First-principles data

Q: What does PBEsol + spin-orbit coupling give for high-temperature Ir2LaSi2?
A: The phonon energy at 50% accumulation of the 77 K electrical resistivity is 10 meV.

Q: What does r2SCAN + spin-orbit coupling give for electrons as charge carriers in ReSTe (F-43m, No. 216) (remark: The undoped crystal's own electrons and holes change the coefficient by 10 μV/K or more up to 10¹⁹ per cm³ at 300 K, up to 10²⁰ at 600 K and up to 10²¹ at 900 K, and the second set's often at heavier doping and lower temperature too. Those values, of which some even have their sign reversed, hang on the gap, and on giving electrons and holes the same relaxation time. r2SCAN usually makes a gap too narrow. HSE06 gives these bands a gap of 0.43 eV)?
A: The thermopower S with 1e+18 carriers/cm³ at 600 K is 90 μV/K, the thermopower S with 1e+19 carriers/cm³ at 600 K is 42 μV/K, the thermopower S with 1e+20 carriers/cm³ at 600 K is -179 μV/K and the thermopower S with 1e+21 carriers/cm³ at 600 K is -112 μV/K.